DFT results

[LAK on r2SCAN geometries] amorphous InGaZnO4, O atom (neighbours Ga at 1.87 Å (which has 4 O), In at 2.12 Å (4 O), In at 2.13 Å (5 O); 2.5 Å from the defect) at an O vacancy (charge +1; the missing O was bonded to 3 In and 1 Zn; nearest metals In at 1.8 Å, Zn at 1.9 Å, In at 2.5 Å, In at 2.6 Å and Ga at 3.5 Å) (remark: a learned potential made the glass; this form is never the stable one in HSE06): net s spin on the atom (in its PAW sphere) = 0.006 electrons, net p spin on the atom (in its PAW sphere) = 0.068 electrons
[r2SCAN with spin–orbit coupling + Boltzmann transport with a constant relaxation time] SrRu2P2 (I4/mmm), r2SCAN-optimized geometry (remark: the same calculation in r2SCAN missed its lab check on Hall coefficients for a constant mean free path): ordinary weak-field Hall coefficient at 295 K (negative if electron-like) (field along a) = 4.30 ×10⁻¹⁰ m³/C, ordinary weak-field Hall coefficient at 295 K (negative if electron-like) (field along c) = -6.59 ×10⁻¹⁰ m³/C, ordinary weak-field Hall coefficient at 295 K (negative if electron-like) (averaged over directions) = 0.672 ×10⁻¹⁰ m³/C
[HSE06 hybrid DFT] tetragonal PbTiO3 (P4mm), Mg on Pb's site: only stable charge = 0.00 e
[ωB97M-V/SMD//B3LYP-D4] the intermediate in the aqueous oxidation of the Si-Si bond of SiHF-Si on an edge of a ten-atom cage cut from silicon and capped with H, as on a (100) face (a cluster model of silicon) by peracetic acid, 3 further explicit waters, etchant at 1 mol/L, multistep oxidation; at this point: adduct: Si-Si Wiberg bond order (bond to the leaving group) = 0.91, intrinsic atomic orbital charge on the central Si = 0.80 e, intrinsic atomic orbital charge on the leaving Si = -0.01 e, Si-O Wiberg bond order (new bond) = 0.36